dissociative ionization of gas-phase SbF<sub>2</sub>Br by electron impact to give SbF<sub>2</sub>⁺ + Br + 2e⁻ by B2GP-PLYP-D3(BJ)//ωB97X-D3(BJ) (remark: not checked against measurements) → thermochemical threshold energy at 0 K 11.63 eV
dissociative ionization of gas-phase ZnH(NH<sub>2</sub>) by electron impact to give Zn(NH<sub>2</sub>)⁺ + H + 2e⁻ by PBE0-D3(BJ)//ωB97X-D3(BJ) (remark: not checked against measurements) → thermochemical threshold energy at 0 K 11.34 eV
gas-phase DEA reaction ClCO + e⁻ → CO + Cl⁻ by r2SCAN-D4//ωB97X-D3(BJ) (remark: not checked against measurements) → thermochemical threshold energy at 0 K -2.78 eV
dipolar dissociation (DD) channel e⁻ + GaCl(OH)<sub>2</sub> → [OH]⁻ + [GaCl(OH)]⁺ + e⁻ (gas phase) by PBE0-D3(BJ)//ωB97X-D3(BJ) (remark: not checked against measurements) → thermochemical threshold energy at 0 K 10.54 eV
gas-phase dissociative ionization e⁻ + ZrCpMe → ZrCp⁺ + CH3 + 2 e⁻ by PBE0-D3(BJ)//ωB97X-D3(BJ) (remark: not checked against measurements) → thermochemical threshold energy at 0 K 8.40 eV
the gas-phase dissociative ionization e⁻ + PhPO3H2 → C6H6O2P⁺ (SMILES O=[P](O)c1ccccc1) + OH + 2 e⁻, parent molecule: phenylphosphonic acid by B2GP-PLYP-D3(BJ)//ωB97X-D3(BJ) (remark: not checked against measurements) → thermochemical threshold energy at 0 K 11.84 eV
gas-phase DEA reaction SbCl<sub>2</sub>I + e⁻ → SbCl<sub>2</sub>⁻ + I by r2SCAN-D4//ωB97X-D3(BJ) (remark: not checked against measurements; a ground state's spin is unsure) → thermochemical threshold energy at 0 K 0.43 eV
the gas-phase dissociative ionization e⁻ + NbO(NH2) → NbO⁺ + NH2 + 2 e⁻ by CCSD(T)//ωB97X-D3(BJ) (remark: not checked against measurements; some of this molecule's thresholds have a large triples correction) → thermochemical threshold energy at 0 K 10.81 eV
gas-phase dissociative electron attachment e⁻ + SnMeBr3 → SnBr3 + CH3⁻ by B2GP-PLYP-D3(BJ)//ωB97X-D3(BJ) (remark: not checked against measurements) → thermochemical threshold energy at 0 K 2.76 eV
gas-phase ion-pair formation e⁻ + SiMe3(SH) → SiMe3⁺ + SH⁻ + e⁻ by B2GP-PLYP-D3(BJ)//ωB97X-D3(BJ) (remark: not checked against measurements) → thermochemical threshold energy at 0 K 7.97 eV
gas-phase dissociative electron attachment e⁻ + GaMe2(CH2tBu) → GaMe(CH2tBu)⁻ + CH3 by r2SCAN-D4//ωB97X-D3(BJ) (remark: not checked against measurements) → thermochemical threshold energy at 0 K 1.95 eV
gas-phase dissociative electron attachment e⁻ + ZrF(NMe2) → ZrF + NMe2⁻ by B2GP-PLYP-D3(BJ)//ωB97X-D3(BJ) (remark: not checked against measurements; a ground state's spin is unsure; spin-contaminated) → thermochemical threshold energy at 0 K 3.45 eV
gas-phase ion-pair formation e⁻ + Si(NMe2)2 → Si(NMe2)⁺ + NMe2⁻ + e⁻ by r2SCAN-D4//ωB97X-D3(BJ) (remark: not checked against measurements) → thermochemical threshold energy at 0 K 9.44 eV
gas-phase dissociative electron attachment e⁻ + Se(vinyl) → Se⁻ + C2H3 by PBE0-D3(BJ)//ωB97X-D3(BJ) (remark: not checked against measurements) → thermochemical threshold energy at 0 K 1.28 eV
dissociative ionization of gas-phase TaHCl<sub>3</sub> by electron impact to give TaHCl<sub>2</sub>⁺ + Cl + 2e⁻ by B2GP-PLYP-D3(BJ)//ωB97X-D3(BJ) (remark: not checked against measurements) → thermochemical threshold energy at 0 K 12.39 eV
HfF<sub>2</sub>(OH) + F⁺ + 2e⁻ channel in the electron ionization of gas-phase HfF<sub>3</sub>(OH) by PBE0-D3(BJ)//ωB97X-D3(BJ) (remark: not checked against measurements) → thermochemical threshold energy at 0 K 24.20 eV
the gas-phase dissociative ionization e⁻ + SnH3Cl → SnH2Cl + H⁺ + 2 e⁻ by B2GP-PLYP-D3(BJ)//ωB97X-D3(BJ) (remark: not checked against measurements) → thermochemical threshold energy at 0 K 16.65 eV
AlF + Cl⁺ + 2e⁻ channel in the electron ionization of gas-phase AlFCl by PBE0-D3(BJ)//ωB97X-D3(BJ) (remark: not checked against measurements) → thermochemical threshold energy at 0 K 15.97 eV
gas-phase dissociative ionization e⁻ + SiH2MeCl → SiHMeCl⁺ + H + 2 e⁻ by CCSD(T)//ωB97X-D3(BJ) (remark: not checked against measurements) → thermochemical threshold energy at 0 K 11.19 eV
the gas-phase dissociative ionization e⁻ + Ni(iPr-amd) → Ni⁺ + iPr-amd + 2 e⁻, iPr-amd: N,N'-diisopropylacetamidinato by B2GP-PLYP-D3(BJ)//ωB97X-D3(BJ) (remark: not checked against measurements) → thermochemical threshold energy at 0 K 11.09 eV
TaO(OH) + O⁺ + 2e⁻ channel in the electron ionization of gas-phase TaO<sub>2</sub>(OH) by CCSD(T)//ωB97X-D3(BJ) (remark: not checked against measurements) → thermochemical threshold energy at 0 K 20.09 eV
the gas-phase dissociative ionization e⁻ + BF2(OH2) → BF(OH2) + F⁺ + 2 e⁻ by r2SCAN-D4//ωB97X-D3(BJ) (remark: not checked against measurements; a ligand is only loosely held, with no true bond) → thermochemical threshold energy at 0 K 22.98 eV
gas-phase dissociative ionization e⁻ + Fe(CO)4(SMe2) → Fe(CO)3(SMe2)⁺ + CO + 2 e⁻ by ωB97M-V//ωB97X-D3(BJ) (remark: not checked against measurements; far from the other functionals; the double hybrid and the other functionals disagree; a ground state's spin is unsure) → thermochemical threshold energy at 0 K 7.41 eV
the gas-phase dissociative electron attachment e⁻ + Ti(MeCp)I3 → TiI3⁻ + MeCp by r2SCAN-D4//ωB97X-D3(BJ) (remark: not checked against measurements) → thermochemical threshold energy at 0 K 0.95 eV
gas-phase dissociative ionization e⁻ + SiH3(NHMe) → SiH2(NHMe) + H⁺ + 2 e⁻ by ωB97M-V//ωB97X-D3(BJ) (remark: not checked against measurements) → thermochemical threshold energy at 0 K 17.29 eV
gas-phase dissociative electron attachment e⁻ + ZnHEt → ZnH⁻ + C2H5 by B2GP-PLYP-D3(BJ)//ωB97X-D3(BJ) (remark: not checked against measurements) → thermochemical threshold energy at 0 K 2.09 eV
the gas-phase dissociative electron attachment e⁻ + CHF3 → CF3⁻ + H by ωB97M-V//ωB97X-D3(BJ) (remark: not checked against measurements) → thermochemical threshold energy at 0 K 2.69 eV
dissociative electron attachment to gas-phase IrF<sub>2</sub>(NH<sub>2</sub>) forming NH<sub>2</sub>⁻ and IrF<sub>2</sub> by CCSD(T)//ωB97X-D3(BJ) (remark: not checked against measurements) → thermochemical threshold energy at 0 K 1.98 eV
gas-phase dissociative electron attachment e⁻ + YHEt2 → YEt2 + H⁻ by CCSD(T)//ωB97X-D3(BJ) (remark: not checked against measurements) → thermochemical threshold energy at 0 K 2.42 eV
gas-phase dissociative electron attachment e⁻ + SiMe3(OiPr) → SiMe3 + OiPr⁻ by ωB97M-V//ωB97X-D3(BJ) (remark: not checked against measurements) → thermochemical threshold energy at 0 K 3.44 eV
gas-phase dissociative electron attachment e⁻ + LaCp2 → LaCp + Cp⁻ by B2GP-PLYP-D3(BJ)//ωB97X-D3(BJ) (remark: not checked against measurements; a ground state's spin is unsure) → thermochemical threshold energy at 0 K 2.59 eV
gas-phase dissociative ionization e⁻ + SiMeCl2 → SiMeCl⁺ + Cl + 2 e⁻ by ωB97M-V//ωB97X-D3(BJ) (remark: not checked against measurements) → thermochemical threshold energy at 0 K 11.81 eV